Calculated properties

According to DFT-r2SCAN, the (100) facet of CaZn$_{3}$Ga [I4mm] (film thickness 6.3 Å) has a mean nearest-neighbour distance of 2.603 Å, a film thickness (nucleus to nucleus) of 4.742 Å and a shortest nearest-neighbor distance of 2.418 Å.
At the DFT-r2SCAN level, the (001) surface of MnPt2Cu6 [C2/m] (11.1 Å film) (remark: not the ground state) shows a mean nearest-neighbour distance of 2.529 Å, a film thickness (nucleus to nucleus) of 9.296 Å and a shortest nearest-neighbor distance of 2.483 Å.
At the DFT-r2SCAN level, the (110) facet of Fe$_{5}$Sn [C2/m] (film thickness 14.2 Å) shows a mean nearest-neighbour distance of 2.470 Å, a film thickness (nucleus to nucleus) of 13.02 Å and a shortest nearest-neighbor distance of 2.361 Å.
According to DFT-PBEsol, a (010) slab of Fe$_{5}$Ni (~15 Å slab cut parallel to {110} of the cubic parent structure, with Ru occupying the outermost Fe sites) (remark: doubtful) has a mean nearest-neighbour distance of 2.416 Å, a vertical distance between the top and bottom atoms of 13.65 Å and a separation between a replacement atom and the closest atom in the rest of the thin film of 2.435 Å.
According to r2SCAN+D3(BJ), a two-dimensional (2D) nanosheet of RhNi$_{3}$Se$_{8}$ [P$\bar{3}$m1] (2L) has a mean nearest-neighbour distance of 2.380 Å, a vertical distance between the top and bottom atoms of 7.535 Å and an average spacing between adjacent layers of 5.003 Å.
At the DFT-r2SCAN level, the (100) facet of RhAu$_{3}$Cu$_{4}$ [C2/m] (film thickness 8.0 Å) shows a mean nearest-neighbour distance of 2.569 Å, a film thickness (nucleus to nucleus) of 6.277 Å and a shortest nearest-neighbor distance of 2.520 Å.
According to DFT-PBEsol, the (110) surface of RuFeAl2 [Fm-3m] (8.3 Å film) has a mean nearest-neighbour distance of 2.513 Å, a film thickness (nucleus to nucleus) of 6.433 Å and a shortest nearest-neighbor distance of 2.505 Å.
At the DFT-r2SCAN level, the (001) facet of BaYBi [I4/mmm] (film thickness 9.1 Å) shows a mean nearest-neighbour distance of 3.441 Å, a film thickness (nucleus to nucleus) of 6.403 Å and a shortest nearest-neighbor distance of 3.329 Å.